Calculated properties

When C at a vacancy trap on the Hf sublattice of hafnium(III) nitride (HfN) [Fm-3m] (1 N neighboring C, with off-lattice displacement of host N) is calculated with PBEsol on rescaled r2SCAN geometries (remark: not checked against measurements), the binding energy of interstitial C to the vacancy (positive if they attract, without zero-point energy) is 0.88 eV and the binding energy of interstitial C to the vacancy (positive if they attract, with zero-point energy from r2SCAN) is 0.84 eV.
When C trapped at a vacancy of Al in Ru2Al3 [I4/mmm] (the lowest of the inequivalent Al sites, C next to 4 Ru and 1 Al) is calculated with r2SCAN+rVV10 on rescaled r2SCAN geometries (remark: not checked against measurements), the binding energy of interstitial C to the vacancy (positive if they attract, without zero-point energy) is 2.33 eV and the binding energy of interstitial C to the vacancy (positive if they attract, with zero-point energy from r2SCAN) is 2.35 eV.